Crystal & Case & Method & Remark & Carrier density in layer 1 from the bottom normalized to the total of 0.3×10¹³ holes/cm² & Carrier density in layer 2 from the bottom normalized to the total of 0.3×10¹³ holes/cm² & Carrier density in layer 3 from the bottom normalized to the total of 0.3×10¹³ holes/cm² & Fraction of free carriers localised on layer 1 from the bottom at an electron concentration of 0.3×10¹³ cm⁻² & Fraction of free carriers localised on layer 2 from the bottom at an electron concentration of 0.3×10¹³ cm⁻² & Fraction of free carriers localised on layer 3 from the bottom at an electron concentration of 0.3×10¹³ cm⁻² \\
\hline
3-layer WSe2 with AbA BcB CaC stacking & sites lettered from the bottom, anions in capitals, doped by two symmetric gates, carriers at 300 K, atoms held fixed & DFT (LDA) & not checked against measurements & 0.14 & 0.57 & 0.29 & 0.39 & 0.44 & 0.17 \\
3-layer MoSe2 with AbA BcB CaC stacking & sites lettered from the bottom, anions in capitals, doped by two symmetric gates, carriers at 300 K, atoms held fixed & DFT (LDA) & not checked against measurements & 0.13 & 0.57 & 0.30 & 0.39 & 0.45 & 0.16 \\